the study of adsorption in HSE06+D4 (starting from r2SCAN's structures) predicts that the (110) facet of NiMgP2O7 [#5] (remark: on one of two sides that nearly tie) has a HSE06-D4 adsorption energy of H2O of -1.11 eV and a HSE06+D4 adsorption energy difference (CO minus H2O) of 0.40 eV.
r2SCAN+rVV10 predicts that a neutral vacant oxygen site in FeMgLaSrO6 [#11] has a change in total cell magnetization due to one vacancy of 1.73 Bohr magnetons.
r²SCAN gives BaY4AcO8 [Pmn21] an average volume per atom of 15 A^3/atom.
HSE gives Li12Na2KCsSi4O16 [#87] a theoretical E_g^dir of 6.79 eV.